{"formula": "monoclinic Ni1 S4", "sg": "P2/m, monoclinic", "xc": "r²SCAN+rVV10", "total magnetic moment per atom [μ_B/atom]": 0.18}
{"formula": "Co3SbN", "sg": "Fd-3m", "xc": "DFT-PBEsol", "remark": "the magnetic order is undecided", "maximum local moment m_max [μ_B]": 0.15, "magnetisation μ0M [T]": 0.09, "modulus of the electron spin polarization P(EF) [%]": 48, "energy by which FM order is favored over the best competing order [meV per magnetic atom]": 3}
{"formula": "hexagonal Cs1 Gd1 O2", "sg": "P63/mmc, hexagonal", "xc": "DFT-r2SCAN", "crystal density [g/cm³]": 7.01, "energy above the convex hull of competing phases [meV per atom]": -51, "energy of cohesion [eV per atom]": 5.41}
{"formula": "Tl2HgO2", "sg": "C2/m", "xc": "r²SCAN+rVV10", "formation energy from the elements [eV per atom]": -0.60}
{"formula": "cubic H1 N1 Zr1", "sg": "F-43m, cubic", "case": "compare: mixture", "xc": "RPBE", "volume calculated with the RPBE functional [Å³/atom]": 10.71, "formation energy computed using the RPBE functional [eV per atom]": -0.962}
{"formula": "Sr2ZnN2", "sg": "I4/mmm", "xc": "DFT-r2SCAN", "crystal density [g/cm³]": 4.70, "energy above the convex hull of competing phases [meV per atom]": -150, "energy of cohesion [eV per atom]": 3.65}
{"formula": "tetragonal Ca1 Cd1 O2", "sg": "P4/mmm, tetragonal", "xc": "DFT-r2SCAN", "total magnetic moment per atom [μ_B/atom]": 0.00}
{"formula": "tetragonal Li1 Nd1 Se2", "sg": "I41/amd, tetragonal", "xc": "r²SCAN+rVV10", "mean atomic volume [Å³/atom]": 25.1}
{"formula": "rhombohedral Co1 O6 Sr3 Zn1", "sg": "R-3c, rhombohedral", "xc": "DFT-r2SCAN", "crystal density [g/cm³]": 5.68, "energy above the convex hull of competing phases [meV per atom]": -23, "energy of cohesion [eV per atom]": 4.94}
{"formula": "monoclinic Ge2 Mn3", "sg": "C2/m, monoclinic", "xc": "DFT-r2SCAN", "crystal density [g/cm³]": 6.31, "energy above the convex hull of competing phases [meV per atom]": 209, "energy of cohesion [eV per atom]": 3.47, "density of states at the Fermi level [per eV per atom]": 0.50}
{"formula": "TaBO4", "sg": "I41/amd", "xc": "DFT-r2SCAN", "calculated Eg^dir [eV]": 4.07}
{"formula": "rhombohedral P1 Pu2 Te1", "sg": "R-3m, rhombohedral", "xc": "DFT-PBE", "crystal density [g/cm³]": 9.92, "energy above the convex hull of competing phases [meV per atom]": 2, "energy of cohesion [eV per atom]": 4.31, "density of states at the Fermi level [per eV per atom]": 3.17}
{"formula": "trigonal Fe3 K1 O7 Si1", "sg": "P3, trigonal", "xc": "r²SCAN+U", "crystal density [g/cm³]": 3.81, "energy above the convex hull of competing phases [meV per atom]": 13}
{"formula": "tetragonal Cu1 I2 O2 Sr2", "sg": "I4/mmm, tetragonal", "xc": "r²SCAN+rVV10", "crystal density [g/cm³]": 5.44, "energy above the convex hull of competing phases [meV per atom]": -27, "energy of cohesion [eV per atom]": 4.38}
{"formula": "monoclinic O3 Tb2", "sg": "C2/m, monoclinic", "xc": "DFT-r2SCAN", "formation energy from the elements [eV per atom]": -3.85, "observed": "O3 Tb2 (Ia-3): formation enthalpy = -445.6 kcal/mol, or -3.865 eV/atom (298 K)"}
{"formula": "orthorhombic N1 O1 P1", "sg": "Ima2, orthorhombic", "xc": "r²SCAN+rVV10", "mean atomic volume [Å³/atom]": 14.9}
{"formula": "orthorhombic Cs1 F6 Pb2 Tl1", "sg": "Pmc21, orthorhombic", "xc": "r²SCAN+rVV10", "bulk modulus K [GPa]": 25}
{"formula": "bcc Sb", "xc": "r²SCAN+rVV10", "formation energy from the elements [eV per atom]": 0.32, "observed": "Sb (amorphous, IV, explosive): formation enthalpy = 2.54 kcal/mol (298 K, relative to crystalline Sb III)"}
{"formula": "orthorhombic Br6 Mn1 Rb2 Ti1", "sg": "Pmma, orthorhombic", "xc": "r²SCAN+U+rVV10", "calculated energy band gap [eV]": 2.11}
{"formula": "tetragonal Mn1 Si4 V1", "sg": "P4/mmm, tetragonal", "case": "no spin", "xc": "DFT-r2SCAN", "modulus of rigidity [GPa]": 141, "Young modulus [GPa]": 343}
{"formula": "cubic Ce1 Cs2 I6 In1", "sg": "Fm-3m, cubic", "xc": "r²SCAN+U", "remark": "the magnetic order is undecided", "maximum local moment m_max [μ_B]": 1.03, "magnetisation μ0M [T]": 0.00, "energy by which FM order is favored over the best competing order [meV per magnetic atom]": 0.0}
{"formula": "rhombohedral B5 Be1 P3", "sg": "R3m, rhombohedral", "xc": "DFT-PBE", "crystal density [g/cm³]": 2.80, "energy above the convex hull of competing phases [meV per atom]": 296, "energy of cohesion [eV per atom]": 5.09}
{"formula": "orthorhombic Co2 F15 Sc3", "sg": "Amm2, orthorhombic", "xc": "r²SCAN+U", "mean atomic volume [Å³/atom]": 15.5}
{"formula": "tetragonal Bi2 Br9 Li7 S2", "sg": "I4/mmm, tetragonal", "xc": "r²SCAN+D4", "formation energy from the elements [eV per atom]": -1.35}
{"formula": "monoclinic As1 Cs1 H2 O4", "sg": "P21, monoclinic", "xc": "DFT-r2SCAN", "formation energy from the elements [eV per atom]": -1.46}
{"formula": "hexagonal Cu1 F3", "sg": "P6322, hexagonal", "xc": "DFT-r2SCAN", "crystal density [g/cm³]": 4.79, "energy above the convex hull of competing phases [meV per atom]": 21, "energy of cohesion [eV per atom]": 3.27}
{"formula": "monoclinic Ba1 Co2 O4", "sg": "C2, monoclinic", "xc": "r²SCAN+U", "maximum local moment m_max [μ_B]": 2.73, "magnetisation μ0M [T]": 0.00, "energy by which FM order is favored over the best competing order [meV per magnetic atom]": -273}
{"formula": "rhombohedral Br2 Cs6 O1 Te1", "sg": "R3, rhombohedral", "xc": "r²SCAN+rVV10", "total magnetic moment per atom [μ_B/atom]": 0.00}
{"formula": "hexagonal Fe1 Sb1", "sg": "P63/mmc, hexagonal", "xc": "DFT-PBEsol", "total magnetic moment per atom [μ_B/atom]": 0.00}
{"formula": "rhombohedral Ba3 P14", "sg": "R32, rhombohedral", "xc": "r²SCAN+rVV10", "formation energy from the elements [eV per atom]": -0.47}
{"formula": "cubic Fe2 Ge1 Hf1", "sg": "Fm-3m, cubic", "xc": "DFT-r2SCAN", "total magnetic moment per atom [μ_B/atom]": 0.00}
{"formula": "orthorhombic As4 Rh2 Ru4 Sr1", "sg": "Amm2, orthorhombic", "xc": "DFT-PBE", "total magnetic moment per atom [μ_B/atom]": 0.00}